ZnO (#186), WZ, (10-11)[-12-10] shear loading, other σij = 0 / r2SCAN / strain normal to the plane (at 21% shear strain) 0.3 % / strain normal to the plane (at 24.5% shear strain) 0.5 % / strain normal to the plane (at 26.4% shear strain) 0.6 % / strain normal to the plane (at 28% shear strain) 0.7 % / strain normal to the plane (at 28.9% shear strain) 0.8 % / strain normal to the plane (at 29.8% shear strain) 0.9 %
Si (Fd-3m), in shear on (111) along [11-2], other stresses relaxed / r2SCAN / strain normal to the plane (at 21% shear strain) 0.1 % / strain normal to the plane (at 24.5% shear strain) -0.1 % / strain normal to the plane (at 28% shear strain) -0.3 % / strain normal to the plane (at 31.5% shear strain) -0.7 % / strain normal to the plane (at 35% shear strain) -1.0 % / strain normal to the plane (at 38.5% shear strain) -1.5 %
Al (Fm-3m), under a constant hydrostatic pressure of 4 GPa, in shear on (111) along [11-2], other stresses relaxed, stress and strain counted from the hydrostatic state / r2SCAN / strain normal to the plane (at 1.4% shear strain) 0.0 % / strain normal to the plane (at 3.5% shear strain) 0.1 % / strain normal to the plane (at 7% shear strain) 0.4 % / strain normal to the plane (at 10.5% shear strain) 0.9 % / strain normal to the plane (at 14% shear strain) 1.5 %
TaN (#187), WC prototype, fully relaxed shear in the (10-10)[-12-10] slip system / r2SCAN / strain normal to the plane (at 21% shear strain) 3.3 % / strain normal to the plane (at 24.5% shear strain) 4.3 % / strain normal to the plane (at 28% shear strain) 5.3 % / strain normal to the plane (at 31.5% shear strain) 6.3 %
Ir (Fm-3m), in shear on (001) along [110], other stresses relaxed / r2SCAN / strain normal to the plane (at 1.4% shear strain) 0.0 % / strain normal to the plane (at 3.5% shear strain) 0.2 % / strain normal to the plane (at 7% shear strain) 0.7 %
LiTaO₃ (#161), LiNbO₃ prototype, fully relaxed shear in the (0001)[-1100] slip system / r2SCAN (remark: past the first instability in r2SCAN) / strain normal to the plane (at 17.5% shear strain) 2.6 % / strain normal to the plane (at 18.4% shear strain) 2.9 % / strain normal to the plane (at 19.2% shear strain) 3.2 % / strain normal to the plane (at 21% shear strain) 3.8 % / strain normal to the plane (at 24.5% shear strain) 5.4 %